DFT results

GGA-PBEsol gives B$_{6}$PN$_{3}$Sb$_{2}$ in #156 an enthalpy of formation of 0.20 eV atom⁻¹.
AM05 gives TaP in #189 an enthalpy of formation of -0.35 eV atom⁻¹.
WC gives ZnTiF6 in Fm-3m (remark: doubtful) a m$_{h}$* (harmonic average over directions) of 1.192 m₀.
DFT-LDA gives Ba4CuAuSb2 in P4/mmm a m$_{h}$* (harmonic average over directions) of 0.153 m₀.